1. PbSnSeS2, sheet: SCAN (remark: doubtful: it includes the strain energy of another functional's geometry) energy of mixing from PbSnSe3 and PbSnS3 as such sheets 7.388 meV/atom
2. Pb$_2$S$_5$SeSn$_2$, two-dimensional (2D) nanosheet: DFT (PBE) (remark: doubtful: it includes the strain energy of another functional's geometry) energy of mixing from PbSnSe3 and PbSnS3 as such sheets 4.427 meV/atom